Calculated properties

compound & symmetry & system & method & remark & surface energy [J/m²] \\
\hline
Be$_{2}$AlPSe$_{2}$ & No. 36 & (100) surface & DFT (r2SCAN) & - & 0.37 \\
Sn$_{3}$Te$_{2}$Se & No. 8 & (010) surface & r2SCAN+rVV10 & - & 0.43 \\
NOF$_{3}$ & No. 160 & (01$\bar{1}$2) surface & r2SCAN+rVV10 & - & 0.07 \\
Re$_{3}$Ni & No. 194 & (10$\bar{1}$0) surface, treated as non-magnetic & DFT (r2SCAN) & - & 3.00 \\
Zr4CN3 & P-3m1 & (01-11) surface & DFT (r2SCAN) & - & 2.21 \\
Ti$_{10}$CuGa$_{2}$Sb$_{5}$ & No. 8 & (001) surface & r2SCAN+rVV10 & - & 1.63 \\
In$_{2}$Ge$_{2}$O$_{7}$ & No. 227 & (110) surface & DFT (r2SCAN) & - & 1.31 \\
Ga$_{2}$TaNb$_{3}$O$_{12}$ & No. 12 & (001) surface & DFT (r2SCAN) & - & 0.90 \\
RhHg$_{3}$ & No. 65 & (010) surface & r2SCAN+rVV10 & - & 0.55 \\
VSi$_{2}$ & No. 22 & (011) surface & DFT (r2SCAN) & - & 2.24 \\
ThCr2Si2-type ScCo$_{2}$Si$_{2}$ & - & (104) surface, treated as non-magnetic & DFT-PBEsol & - & 2.17 \\
Sm$_{4}$TaN$_{5}$ & No. 12 & (100) surface & DFT (r2SCAN) & - & 1.40 \\
MAX-phase Nb$_{2}$GaC & - & (0001) surface & DFT (r2SCAN) & - & 2.40 \\
Sn$_{2}$Ge$_{3}$SiO$_{12}$ & No. 35 & (111) surface & DFT (r2SCAN) & - & 0.88 \\
Cu$_{3}$Se$_{4}$ & No. 166 & (10$\bar{1}$4) surface & r2SCAN+rVV10 & - & 0.43 \\
TlEu$_{6}$Ag$_{3}$Te$_{14}$ & No. 193 & (11$\bar{2}$1) surface & r2SCAN+rVV10 & may be polar & 0.55 \\
MgIn$_{2}$SiP$_{4}$ & No. 121 & (110) surface & DFT (r2SCAN) & - & 0.82 \\
Fe$_{2}$Sn$_{3}$Sb & No. 42 & (010) surface & DFT (r2SCAN) & - & 0.63 \\
La2Mn3Cu9P7 & P-6 & (10-10) surface & DFT (r2SCAN) & - & 1.13 \\
HgZnO$_{2}$ & No. 119 & (110) surface & r2SCAN+rVV10 & may be polar & 1.29 \\
TiMoRu2 & Fm-3m & (110) surface & DFT-PBEsol & - & 2.20 \\
NaLiCa4Sb2O2 & P2/m & (001) surface & r2SCAN+rVV10 & - & 0.70 \\
Mn$_{3}$RhPd$_{2}$ & No. 12 & (101) surface & DFT (r2SCAN) & - & 1.84 \\
Zn$_{7}$(CN$_{2}$)$_{6}$(OH)F & No. 8 & (110) surface & r2SCAN+rVV10 & may be polar & 0.80 \\
InSnSiAs & R3m & (11-20) surface & r2SCAN+rVV10 & - & 0.91 \\
Ni$_{3}$In$_{2}$Se$_{2}$ shandite & - & (0001) surface, treated as non-magnetic & DFT-PBEsol & - & 0.55 \\
NaPd$_{4}$Sn$_{4}$ & No. 87 & (110) surface & DFT (r2SCAN) & - & 0.60 \\
SrLa4Pb2GeBi & C2/m & (11-3) surface & DFT (r2SCAN) & - & 0.85 \\
Sc$_{7}$B$_{8}$O$_{3}$ & No. 164 & (0001) surface & DFT (r2SCAN) & - & 2.05 \\
Pt$_{2}$Si & No. 225 & (110) surface & DFT (r2SCAN) & - & 1.42 \\
Cd$_{2}$Se$_{3}$S & No. 8 & (11$\bar{1}$) surface & r2SCAN+rVV10 & - & 0.39 \\
Al$_{2}$Ti$_{2}$SnGeSiO$_{13}$ & No. 143 & (10$\bar{1}$2) surface & DFT (r2SCAN) & - & 1.35 \\